With LAK on r2SCAN geometries, we obtain for an In atom (neighbours O at 2.03, 2.04, 2.08, 2.24 and 2.30 Å; nearest metal Zn at 3.01 Å; 5.35 Å from the defect) at an O vacancy (charge +1; the missing O was bonded to 1 In, 1 Ga and 2 Zn; nearest metals Ga at 1.9 Å, Zn at 2.0 Å, Zn at 2.4 Å, In at 2.6 Å and In at 3.4 Å) in In-Ga-Zn oxide (amorphous, 3:1:2 metal atomic ratio) (remark: not checked against measurements; a learned potential made the glass; the isotropic part lacks core polarization; this form is never the stable one in HSE06) an isotropic hyperfine interaction with the indium-115 nucleus of 54.9 MHz, a principal ¹¹⁵In hyperfine coupling constant of least magnitude of 53.2 MHz, a ¹¹⁵In A-tensor principal value (middle by absolute value) of 53.3 MHz and a strongest principal hyperfine coupling to the indium-115 nucleus of 58.4 MHz. Calculations on an N atom (bonded to 3 C; one of 2 alike) of intact adsorbed 1,3-dimethylimidazol-2-ylidene on H-covered Ru(0001) (θ = 1 ML, fcc sites) (coverage 0.99 × 10¹⁴ cm⁻²) with r2SCAN ΔSCF on r2SCAN+rVV10 geometries (remark: not checked against measurements; at best metastable, as a reacted form is lower) yield an initial-state part of the N 1s shift (relative to N bonded to 3 C in gaseous IMe, after adding the adsorbate-free surface's work function) of 2.13 eV. Calculations on the mean line of the regular Si atoms inside the amorphous SiO2 in a stack of SiO2/Si(001) stack compressed biaxially by 1.5% with HSE06 ΔSCF (remark: one small model of the interface; the frozen core made Si's shifts 12% too large in test molecules; includes this model's interface dipole) yield a Si 2p chemical shift from the average binding energy in the bulk-like region of the elemental Si of 4.20 eV. With ωB97M-V//PBE0-D3(BJ), we obtain for the gas-phase reaction TeCl(OSiMe3) → TeCl + OSiMe3 (remark: not checked against measurements; spin-orbit coupling is treated only roughly) an enthalpy of bond dissociation at 298 K of 272.8 kJ mol⁻¹, a Gibbs energy change on reaction at 298 K and 1 bar of 225 kJ mol⁻¹, a Gibbs energy change on reaction at 500 K and 1 bar of 190 kJ mol⁻¹ and a Gibbs energy change on reaction at 700 K and 1 bar of 155 kJ mol⁻¹. With r2SCAN-D4//ωB97X-D3(BJ), we obtain for the gas-phase dissociation Ta(NMe2) → Ta + NMe2 (remark: not checked against measurements; an atom's spin-orbit lowering may be too small) a bond cleavage energy at 0 K of 3.70 eV. Calculations on the ionizing electron–WF3(NH2) collision producing WF3 + NH2⁺ + 2e in the gas phase with B2GP-PLYP-D3(BJ)//ωB97X-D3(BJ) (remark: not checked against measurements; a ground state's spin is unsure) yield a 0 K thermochemical threshold energy of 14.92 eV. With LC-ωPBE-D3(BJ)/SMD//B3LYP-D4 with no outer waters, we obtain for the aqueous conversion of [CeF4(H2O)2]⁻ (distorted octahedral, doublet) to [CeF4(H2O)3]⁻ (capped trigonal prismatic, doublet) (water gained or lost referenced to the liquid) (remark: not checked against measurements) a ΔG° at 25 °C of 15.4 kJ mol⁻¹. Calculations on an In atom (bonded to 6 O at 2.08 to 2.54 Å) in InGaZnO4 in the amorphous phase (melt-quench model no. 2, without defects) with HSE06 on r2SCAN geometries (remark: such values missed their lab check, which had only other elements; a learned potential made the glass; the sign means little, as η is near 1) yield a C_Q (e²qQ/h) of ¹¹⁵In of 124 MHz.